zinc-blende CdTe (space group F-43m), -0.5% biaxial strain in the (110) plane | GGA-PBE | average electron effective mass 0.06 m_e; vs experiment: unstrained CdTe (F-43m): electron mass 0.092 m_e (bare mass, polaron effect removed, cyclotron resonance)
rhombohedral K1 La1 S2 (space group R-3m) | rVV10 | average electron effective mass 0.65 m_e
tetragonal Ga1 N3 Sc2 (space group I4/mmm), uniaxial [001] strain of -4.5% | GGA-PBEsol (remark: doubtful: the gap is so narrow that the bands may be inverted) | average electron effective mass 0.26 m_e
rock-salt KBr | GGA-PBE | average electron effective mass 0.39 m_e; vs experiment: electron mass 0.7 m_e (polaron mass, cyclotron resonance)
trigonal Al1 N3 Sc1 Y1 (space group P3m1) | GGA-PBEsol (remark: doubtful: the gap is so narrow that the bands may be inverted) | average electron effective mass 0.27 m_e
rhombohedral ordered Ga0.25Sc0.25Al0.5N (space group R-3m) | GGA-PBE | average electron effective mass 0.47 m_e
zinc-blende InP (space group F-43m), uniaxial [110] strain of -1.2% | TPSS | average electron effective mass 0.05 m_e; vs experiment: unstrained InP (F-43m): electron mass 0.077 m_e (conductivity)
tetragonal ordered Mg0.5Hg0.5S (space group P-4m2), uniaxial [001] strain of -1% | PBE+D3(BJ) | average electron effective mass 0.15 m_e
scheelite-type CaMoO4 (space group I41/a) | LDA | average electron effective mass 2.62 m_e
cubic B1 N1 (space group F-43m), biaxially strained by +3% in the (110) plane | GGA-PBEsol | average electron effective mass 0.38 m_e
Al3As2Sb (space group I-4m2) | WC (remark: doubtful) | average electron effective mass 0.13 m_e
cubic Ca1 F2 (space group Fm-3m), biaxially strained by -1% in the (111) plane | GGA-PBEsol | average electron effective mass 0.55 m_e
diamond (C), (001)-plane biaxial strain: +2%, cell clamped out of plane | revPBE | average electron effective mass 0.40 m_e; vs experiment: unstrained C (diamond, Fd-3m): electron mass 0.386 m_e (single crystal, conductivity, time-resolved cyclotron resonance)
cubic Ba1 Cd3 F8 (space group Pm-3m) | GGA-PBEsol | average electron effective mass 0.43 m_e
zinc-blende GaP (space group F-43m), at 1 GPa | RPBE | average electron effective mass 0.10 m_e; vs experiment: GaP (F-43m): electron mass 0.25 m_e (n-type, cyclotron mass, B along [100], pulsed-field cyclotron resonance)
rhombohedral C2 Si1 Zr1 (space group R3m) | r²SCAN | average electron effective mass 0.52 m_e
rock-salt BaS (space group Fm-3m), +1% biaxial strain in the (001) plane | GGA-PBE (remark: doubtful) | average electron effective mass 0.45 m_e
cubic Ba3 Mg1 S4 (space group Pm-3m) | r²SCAN | average electron effective mass 0.23 m_e
α-Zr2N2S | mBJ | average electron effective mass 0.46 m_e
trigonal Ga1 N3 Sc1 Y1 (space group P3m1), biaxially strained by -1.5% in the (0001) plane | LDA | average electron effective mass 0.34 m_e
alpha-GeTe (space group R3m), biaxially strained by -2% in the (0001) plane | revPBE | average electron effective mass 0.36 m_e
tetragonal Cs1 Na1 S1 (space group P4/nmm) | GGA-PBEsol | average electron effective mass 0.27 m_e
zinc-blende AlAs, uniaxial [001] strain of -0.5% | LDA (remark: doubtful: the result may have an error that comes from the set-up or the analysis) | average electron effective mass 0.33 m_e; vs experiment: unstrained AlAs (F-43m): electron mass 0.71 m_e (density-of-states, X minimum)
CdBeSSe (space group P3m1) | GGA-PBEsol | average electron effective mass 0.18 m_e
trigonal ordered Mg0.5Cd0.5Se (space group P3m1), cell parameters taken from MgZnSe2 | GGA-PBEsol | average electron effective mass 0.14 m_e
tetragonal Ca1 O2 Zn1 (space group I4_1/amd) | r²SCAN | average electron effective mass 0.35 m_e
hexagonal K1 P1 Sn1 (space group P6_3mc) | PBEsol+SOC (remark: doubtful) | average electron effective mass 0.31 m_e
rhombohedral ordered Mg0.5Zn0.5Se (space group R-3m), +3.38% [11-20]/[0001] shear strain | PBEsol+U (remark: doubtful) | average electron effective mass 0.32 m_e
zinc-blende BP (space group F-43m), biaxially strained by -0.75% in the (110) plane | GGA-PBE | average electron effective mass 0.33 m_e; vs experiment: unstrained BP (zincblende, F-43m): electron mass 0.67 m_e (300 K)
KYS2 (space group R-3m) | rVV10 | average electron effective mass 0.56 m_e
rock-salt CaSe | GGA-PBEsol | average electron effective mass 0.37 m_e
rhombohedral C1 N1 Na1 O1 (space group R3m), biaxially strained by -1.5% in the (0001) plane | GGA-PBEsol | average electron effective mass 0.64 m_e